Computed values

Crystal & Case & Method & Remark & Result \\
\hline
Hf(OMe)4 adsorbed on bare RuO2(110) & coverage 0.85 per nm², intact & r2SCAN+rVV10 & this method missed its lab check; the slab's magnetism is unchecked; the slab's magnetism is probably much exaggerated; counts from the monomer, though the vapour can be largely dimers & E_slab+ads − E_slab − E_ads,free -4.15 eV \\
H2O adsorbed on fluorinated α-Al2O3(1-102), with 8.2 terminal F and 8.2 bridging F per nm² & coverage 0.82 per nm², intact & RPBE-D3//r2SCAN+rVV10 & not checked against measurements; the surface is metastable, as it has a lower form; a bond of the surface opens & E_slab+ads − E_slab − E_ads,free -1.59 eV \\
1,2,4-triazole adsorbed on 4H-SiC(0001), with one OH on each top Si atom & coverage 1.02 per nm², intact & ωB97M-V//r2SCAN+rVV10 & not checked against measurements; an idealized termination & E_slab+ads − E_slab − E_ads,free -0.55 eV \\
atomic bromine on the aluminum/scandium-terminated Al3Sc(111) surface precovered with nitrogen at 12.1 atoms/nm² & 1.16 nm² cell & rev-vdW-DF2 & this method missed its lab check on clean surfaces; the surface itself rearranges; the layer rearranges into a lower form than its reference; an adsorbed state may be short-lived; the layer has a lower arrangement that the search missed; may include a further rebuilding of the surface & chemisorption or physisorption energy (negative if bound) -4.19 eV; adsorption energy penalty vs. the clean surface (positive = weaker binding) -0.64 eV \\
Si(nPr)(OMe)3 adsorbed on TiN(111), with a full layer of NH in the places of the next N & coverage 0.68 per nm², intact & rev-vdW-DF2 & not checked against measurements; an idealized termination & E_slab+ads − E_slab − E_ads,free -0.65 eV \\
trifluoroacetylacetone (enol) adsorbed on Ru(0001), with a quarter layer of O in hcp hollows (2×2) & coverage 0.99 per nm², intact & r2SCAN+rVV10 & not checked against measurements & E_slab+ads − E_slab − E_ads,free -1.49 eV \\
AlH2Br adsorbed on the Mo(110) surface & - & RPBE//rev-vdW-DF2 & the same calculation in rev-vdW-DF2 missed its lab check; some starts fell apart, so it may be short-lived & chemisorption or physisorption energy (negative if bound) -2.59 eV; ΔE_f (vs. Al(s), HBr(g), H2(g)) -2.80 eV \\
hydroxylated monoclinic HfO2(-111) (2.3 terminal OH and 2.3 bridging OH per nm²) with adsorbed SiH3(NiPr2) & coverage 0.76 per nm², intact & ωB97M-V//r2SCAN+rVV10 & not checked against measurements & E_slab+ads − E_slab − E_ads,free -1.01 eV \\